Calculated properties

[RPBE on rescaled r2SCAN geometries] TiRu (Pm-3m, no. 221), V_Ti–N complex (remark: not checked against measurements): base-10 logarithm of the number of vacancies per host atom needed to bind half of the nitrogen atoms at 100 °C = -5.8, base-10 logarithm of the number of vacancies per host atom needed to bind half of the nitrogen atoms at 400 °C = -3.7, base-10 logarithm of the number of vacancies per host atom needed to bind half of the nitrogen atoms at 800 °C = -2.7